First-principles data

With DFT-PBEsol, we obtain for monoclinic Nb2 Se8 Ti1 V1 (C2/m) (remark: doubtful) a largest single-site spin moment (m_max) of 1.372 μB.
With MACE-MPA-0 (machine-learned potential), we obtain for trigonal Al2 Hf1 O6 Sr1 (P-3m1) a lowest optical-branch frequency at the BZ center (negative for an imaginary mode) of 87.63 1/cm.
With DFT-PBE, we obtain for monoclinic Ir3 Mn4 Rh1 Si4 (Pm) (under uniaxial strain of -0.8% in the [010] direction) a total magnetic moment per atom of 1.16 Bohr magnetons per atom.
Calculations on tetragonal Ge2 Hf1 Si1 (P-4m2) with SCAN yield a density of states within about 0.2 eV of the Fermi energy of 0.328 states/eV per atom and an average Fermi velocity of 3.528 10⁵ m/s.